Calculated properties

When Ta(CH3OH)(CH3O)2N adsorbed on N-terminated ε-TaN(10-11) is calculated with rev-vdW-DF2, the shortest Ta–N bond length between adsorbate and surface is 2.07 angstrom, the shortest adsorbate-surface Ta-Ta bond length is 2.75 angstrom, the shortest O–Ta bond length between adsorbate and surface is 2.10 angstrom, the shortest N–Ta bond length between adsorbate and surface is 2.03 angstrom, the longest intra-adsorbate Ta-O bond length is 2.28 angstrom and the longest intra-adsorbate C-O bond length is 1.45 angstrom.